Formula	Case	Method	Remark	Work function of the bare surface [eV]
bare Pt(111)	ordered monolayer of the thiol C12H23F3S (R-SH → RS* + ½ H2, R = 12,12,12-trifluorododecyl), 4.28 molecules per nm², 2 per cell	optB88-vdW on rev-vdW-DF2 geometries	not checked against measurements; noisy by about 0.05 eV	6.00
clean Ir(111)	ordered monolayer of the alcohol C8H18O (R-OH → RO* + ½ H2, R = octyl), 5.24 molecules per square nanometre, with 1 in the computational cell	optB88-vdW on rev-vdW-DF2 geometries	not checked against measurements; noisy by about 0.05 eV	5.77
clean Al(111)	ordered monolayer of the sulfonic acid C10H5F17O3S (R-SO3H → RSO3* + ½ H2, R = 1H,1H,2H,2H-perfluorodecyl), 3.63 molecules per square nanometre, with 1 in the computational cell	r²SCAN+rVV10 on rev-vdW-DF2 geometries	not checked against measurements	4.17
pristine NiAl(110)	ordered monolayer of the carboxylic acid C13H23F3O2 (R-COOH → RCOO* + ½ H2, R = 12,12,12-trifluorododecyl), 3.46 molecules per square nanometre, with 2 in the computational cell	optB88-vdW on rev-vdW-DF2 geometries	not checked against measurements; noisy by about 0.05 eV	4.88
clean Cu(110)	ordered monolayer of the thiol C18H38S (R-SH → RS* + ½ H2, R = octadecyl), 5.58 molecules per square nanometre, with 1 in the computational cell	optB88-vdW on rev-vdW-DF2 geometries	not checked against measurements; noisy by about 0.05 eV	4.77